## H interstitial in amorphous In₂O₃, q = -1, H–In = 1.88 and 1.94 Å, nearest O at 2.61 Å from H
DFT-r2SCAN results
remark: a learned potential made the glass; this method's wavenumbers just missed their lab check
highest harmonic wavenumber of H: 1512 cm-1
Bader charge of H: -0.46 e

## ZnO, vanadium substituting for Zn, charge +2, spin 1/2, about Cs symmetry, nucleus: Zn with 4 O at 1.93 to 2.11 Å, 3.27 Å from the atom with the most spin, mean of 2 alike
DFT-HSE06 results
remark: the isotropic part lacks core polarization
isotropic ⁶⁷Zn hyperfine coupling a: 3.83 MHz
axial ⁶⁷Zn hyperfine coupling b (A∥ = a + 2b): 0.33 MHz